Calculated properties

Nb2MoO8 (space group P21/c, #14) was studied in r2SCAN+rVV10, where its volumetric mass density equals 5.16 g/cm3, its decomposition energy ΔEd (compound minus competing phases) equals 45 meV atom⁻¹ and its crystal binding energy relative to isolated atoms equals 6.43 eV atom⁻¹.
ScTi2Co2Sb3 (space group Pmn21, #31) (temperature: 600, bands: hse06, doping: 21) was studied in Boltzmann transport at a constant relaxation time (r2SCAN's bands fitted to HSE06's, with spin-orbit coupling), where its thermopower at 600 K for electron doping of 10²¹ cm⁻³ within the constant scattering time approximation equals -112 μV/K, its conductivity effective mass m*c at 600 K for an electron concentration of 10²¹ cm⁻³ equals 1.14 m_e, its Nv*K* at 600 K for an electron density of 10²¹ cm⁻³ equals 2.4, its n-type PF_max (600 K, τ = 10 fs) equals 35.2 μW/(cm K²), its doping-optimised n-type power factor along the most favourable axis at 600 K for a 10 fs scattering time equals 65.8 μW/(cm K²) and its ratio of the maximum n-type power factor along the best axis to the worst-axis power factor at the same carrier concentration and 600 K equals 22.2.
NaLi7Mg4Cd4Bi8 (space group Cm, #8) was studied in r2SCAN+rVV10, where its formation energy per atom equals -0.39 eV atom⁻¹.
The (100) surface of ZrNb8 (space group I4/mmm) was studied in DFT-r2SCAN, where its surface energy σ equals 2.14 J m⁻².
Within DFT-r2SCAN, Li3AlAs2 (space group I-42d, #122) is found to have a volumetric mass density of 3.09 g/cm3 and a crystal binding energy relative to isolated atoms of 3.16 eV atom⁻¹. When Li3AlAs2 (orthorhombic CaF2 superstructure, Ibca) is measured, the density is 2.99 g/cm³ (pycnometry).
Au3TaTe4 (space group P-43m) (temperature: 300) was studied in r2SCAN+rVV10, where its max. principal κL (300 K, BTE, r2SCAN) equals 1.84 W/(m K), its isotope-pure κph at T = 300 K, averaged over directions (BTE, r2SCAN) equals 1.85 W/(m K), its Γ_4ph/Γ_total of heat-carrying phonons at 300 K (r2SCAN, BTE) equals 20.0 %, its phonon mean free path at which the normalized cumulative κL reaches 0.5 (BTE with r2SCAN, T = 300 K) equals 93.1 nm, its a-axis lattice thermal conductivity at 300 K (r2SCAN, phonon BTE) equals 1.84 W/(m K) and its lattice thermal conductivity along the b axis at 300 K (BTE, r2SCAN) equals 1.84 W/(m K).
Within r2SCAN, for the best-conducting or the mean polarisation, ordered Sr0.5Ca1.5Cd (space group P6/mmm, #191) is found to have a lowest plasmon energy (best-conducting or mean polarization) of 3.58 eV.
Within DFT-r2SCAN, Zr7B10S2 (space group P-3m1, #164) is found to have a ρph(300 K) along the best-conducting direction (r2SCAN) of 8.16 μΩ-cm, a ρ_max/ρ_min over crystal directions in r2SCAN of 2.71, an electrical resistivity due to phonon scattering at 77 K, calculated with Ziman's formula and the r2SCAN functional of 0.62 μΩ-cm, a r2SCAN relative temperature coefficient of the electron-phonon resistivity, d(ln ρ)/dT, at 300 K of 0.472 % per K, a Drude momentum relaxation time at T = 300 K calculated with r²SCAN of 38.2 fs and a ħω_p (r²SCAN) of 3.52 eV.